{"formula": "V_O plus 2 N replacing 2 neighboring O, near the a-Al2O3/a-In3GaZn2O8 heterointerface", "case": "0.4 Å into the a-In3GaZn2O8 from interface 1", "xc": "HSE06 hybrid DFT", "remark": "one site in one model; shallow levels aren't counted; includes a wider rearrangement of the stack", "stable defect charge at EF − EV = 0, with EV that of a-In3GaZn2O8 [e]": 4, "stable charge q with the Fermi energy at the amorphous In3GaZn2O8 conduction-band edge [e]": 0.00}
{"formula": "an isolated pair of neutral Sb and Bi atoms", "case": "lowest electronic state found, head-on collision, by centre-of-mass energy", "xc": "scalar-relativistic LDA", "remark": "not checked against measurements; lacks spin-orbit coupling, which matters here", "apsis of the collision at 1 eV [Å]": 2.004, "apsis of the collision at 3 eV [Å]": 1.937, "apsis of the collision at 10 eV [Å]": 1.787, "apsis of the collision at 30 eV [Å]": 1.574, "apsis of the collision at 100 eV [Å]": 1.296}